DFT results

* amorphous InZnO_x (In/Zn = 5/1), In atom (bonded to 6 O; 2.89 Å from the defect) at interstitial H (charge +1; as a hydroxyl; nearest metals In at 2.6 Å, In at 2.7 Å, In at 2.9 Å, In at 3.0 Å and In at 3.2 Å): HSE06 on r²SCAN geometries (remark: such values missed their lab check, which had only other elements; a learned potential made the glass; the sign means little, as η is near 1) ¹¹⁵In C_Q 191 MHz
* amorphous InGaO_x (In/Ga = 3/1), In atom (bonded to 6 O; 2.72 Å from the defect) at an O vacancy holding one H (charge -1; as H on metal; the missing O was bonded to 3 In and 1 Ga; nearest metals In at 2.1 Å, Ga at 2.2 Å, In at 2.5 Å, In at 2.7 Å and In at 3.7 Å): LAK on r²SCAN geometries (remark: such values missed their lab check, which had only other elements; a learned potential made the glass; it may ionize in a larger cell; metals trap two of the electrons, and in HSE06 such forms are almost never as stable as charge +1) ¹¹⁵In C_Q 294 MHz
* amorphous In-Ga-Zn oxide (In:Ga:Zn = 4:1:1), In atom (bonded to 6 O and 1 H; to 6 O without the defect; 2.16 Å from the defect) at interstitial H (charge -1; as H on metal; nearest metals In at 1.9 Å, In at 2.2 Å, In at 2.5 Å, In at 2.6 Å and Zn at 3.2 Å): r2SCAN (remark: such values missed their lab check, which had only other elements; a learned potential made the glass; usually not the lowest form at this charge; includes a lasting rearrangement of the glass) ¹¹⁵In C_Q -160 MHz, asymmetry parameter of the nuclear quadrupole interaction 0.88
* amorphous In-Ga-Zn oxide (In:Ga:Zn = 10:1:1), In atom (bonded to 5 O; 2.63 Å from the defect) at an O vacancy holding one H (charge -1; as H on metal; the missing O was bonded to 4 In; nearest metals In at 2.2 Å, In at 2.4 Å, In at 2.5 Å, In at 2.6 Å and In at 2.6 Å): HSE06 on r²SCAN geometries (remark: such values missed their lab check, which had only other elements; a learned potential made the glass; it may ionize in a larger cell; metals trap two of the electrons, and in HSE06 such forms are almost never as stable as charge +1) ¹¹⁵In C_Q -391 MHz
* InGaZnO₄ (amorphous, low density, 4.75 g/cm³), In atom (bonded to 5 O; 3.63 Å from the defect) at an O vacancy holding one H (charge -1; as H on metal; the missing O was bonded to 3 In; nearest metals In at 2.0 Å, In at 2.6 Å, In at 2.9 Å, Zn at 3.1 Å and In at 3.6 Å): LAK on r²SCAN geometries (remark: such values missed their lab check, which had only other elements; a learned potential made the glass; metals trap two of the electrons, and in HSE06 such forms are almost never as stable as charge +1) ¹¹⁵In C_Q 337 MHz
* amorphous In₂O₃, In atom (bonded to 5 O at 2.08 to 2.27 Å) (the higher in coupling of 2 such), defect-free, melt-quenched sample 2: LAK on r²SCAN geometries (remark: such values missed their lab check, which had only other elements; a learned potential made the glass) ¹¹⁵In C_Q 168 MHz
* amorphous InGaZnO_x (In/Ga/Zn molar ratio 3/1/2), In atom (bonded to 5 O at 2.13 to 2.19 Å), defect-free, melt-quenched sample 6: HSE06 on r²SCAN geometries (remark: such values missed their lab check, which had only other elements; a learned potential made the glass) ¹¹⁵In C_Q 224 MHz
* amorphous InGaZnO_x (In/Ga/Zn molar ratio 5/1/3), In atom (with a share of the trapped electrons; neighbours O at 2.22, 2.22, 2.24 and 2.24 Å; nearest metal In at 2.75 Å; 3.97 Å from the defect) at interstitial H (charge -1; as a hydroxyl; nearest metals Zn at 2.6 Å, In at 2.6 Å, Zn at 3.0 Å, In at 3.0 Å and In at 3.2 Å): LAK on r²SCAN geometries (remark: such values missed their lab check, which had only other elements; a learned potential made the glass; it may ionize in a larger cell; metals trap two of the electrons, and in HSE06 such forms are almost never as stable as charge +1; includes a lasting rearrangement of the glass) ¹¹⁵In C_Q -165 MHz, asymmetry parameter of the nuclear quadrupole interaction 0.72
* amorphous InGaZnO_x (In/Ga/Zn molar ratio 4/2/3), In atom (bonded to 5 O at 2.09 to 2.18 Å), defect-free, melt-quenched sample 1: r²SCAN with semicore states (remark: such values missed their lab check, which had only other elements; a learned potential made the glass) ¹¹⁵In C_Q 228 MHz
* amorphous InGaO_x (In/Ga = 2/1), In atom (bonded to 6 O; 2.62 Å from the defect) at an O vacancy holding two H (charge +2; as one H on metal and a hydroxyl; the missing O was bonded to 4 In; nearest metals In at 2.1 Å, In at 2.2 Å, In at 2.3 Å, In at 2.6 Å and In at 3.6 Å): LAK on r²SCAN geometries (remark: such values missed their lab check, which had only other elements; a learned potential made the glass) ¹¹⁵In C_Q 223 MHz
* amorphous InGaZnO_x (In/Ga/Zn molar ratio 2/1/2), In atom (bonded to 5 O at 2.08 to 2.17 Å), defect-free, melt-quenched sample 2: HSE06 on r²SCAN geometries (remark: such values missed their lab check, which had only other elements; a learned potential made the glass) ¹¹⁵In C_Q 196 MHz
* amorphous InZnO_x (In/Zn = 2/1), In atom (bonded to 5 O; 3.97 Å from the defect) at an O vacancy (charge 0; the missing O was bonded to 3 In; nearest metals In at 1.7 Å, In at 1.8 Å, In at 2.8 Å, In at 3.3 Å and In at 3.7 Å): r2SCAN (remark: such values missed their lab check, which had only other elements; a learned potential made the glass; the sign means little, as η is near 1) ¹¹⁵In C_Q 205 MHz, asymmetry parameter of the nuclear quadrupole interaction 0.97